Task: estimate the HSE06+BSE result for AuAlSe2 (space group P42/m).
Answer: refractive index at 589 nm including excitonic effects 2.549

Q: What does G0W0+BSE give for Mg6SSe5 (space group C2/m)?
A: The refractive index at 589 nm including excitonic effects is 2.552.

Task: estimate the HSE06+BSE result for FrKBr2 (space group R-3m).
Answer: refractive index at 589 nm including excitonic effects 1.826

Task: estimate the HSE06+BSE result for Sc3InAl2N6 (space group P-3m1) (fixed Sc3GaAl2N6 cell).
Answer: refractive index at 589 nm including excitonic effects 2.809